According to r²SCAN, a Zn atom (bonded to 4 O; 3.60 Å from the defect) at interstitial H (charge -1; as a hydroxyl; nearest metals Ga at 2.4 Å, In at 2.7 Å, In at 2.9 Å, Zn at 2.9 Å and In at 3.1 Å) in amorphous indium gallium zinc oxide with an atomic ratio of In:Ga:Zn = 2:1:1 (remark: such values missed their lab check; a learned potential made the glass; the structure isn't a minimum in HSE06; it may ionize in a larger cell; metals trap two of the electrons, and in HSE06 such forms are almost never as stable as charge +1; includes a lasting rearrangement of the glass) has a quadrupole coupling C_Q of ⁶⁷Zn of 19.4 MHz and a field-gradient asymmetry η of 0.88. At the LAK on r2SCAN geometries level, a Zn atom (bonded to 4 O; 2.81 Å from the defect) at an O vacancy (charge 0; the missing O was bonded to 4 Zn; nearest metals Zn at 1.5 Å, Zn at 1.7 Å, Zn at 2.0 Å, Zn at 2.1 Å and Zn at 2.8 Å) in amorphous Ga-Zn oxide (Ga:Zn = 1:5) (remark: such values missed their lab check; a learned potential made the glass) shows a quadrupole coupling C_Q of ⁶⁷Zn of -16.6 MHz.